Simulation summary

Q: What does r2SCAN meta-GGA give for CoScC [P42/mmc, #131]?
A: The net spin moment is 0.0 μB/atom.

Q: What does r²SCAN+rVV10 give for BiIn2Sb [I-42d, #122]?
A: The enthalpy of formation is -0.1 eV atom⁻¹.

Task: estimate the r2SCAN meta-GGA result for C15 Laves phase Ir2Ce.
Answer: average volume per atom 18 Å³ per atom

Task: estimate the r²SCAN+rVV10 result for TaBr2F2 [Immm, #71].
Answer: enthalpy of formation -2.2 eV atom⁻¹

Q: What does r2SCAN meta-GGA give for Ga2Ni9S2 [I-4m2, #119]?
A: The zz component of the Ga electric-field-gradient tensor in its principal axis system is -0.51 ×10²¹ V/m², the EFG asymmetry parameter η at the Ga site is 0.25, the magnitude of CQ(Ga) is 2.10 MHz, the highest-frequency Ga NQR line is 1.06 MHz, the zz component of the S electric-field-gradient tensor in its principal axis system is -2.02 ×10²¹ V/m² and the EFG asymmetry parameter η at the S site is 0.86.

Task: estimate the r2SCAN meta-GGA result for Rb2Cd(SeO3)2 [R-3m].
Answer: energy separation between the two highest valence bands 0.13 eV

Q: What does r²SCAN+rVV10 give for UAgLiTe3 [Cmcm, #63]?
A: The electron mass parallel to the c-axis is 1.5 m_0, the effective electron mass in the a direction is 1.7 m_0 and the effective mass of electrons along the crystallographic b axis is 7.4 m_0.

Q: What does r2SCAN meta-GGA give for Sc6SiAs2S3 [C2/m, #12]?
A: The mean atoms-in-molecules (AIM) basin volume for Sc is 11.0 Å3, the mean atoms-in-molecules (AIM) basin volume for Si is 28.8 Å3, the mean atoms-in-molecules (AIM) basin volume for As is 28.7 Å3 and the mean atoms-in-molecules (AIM) basin volume for S is 26.1 Å3.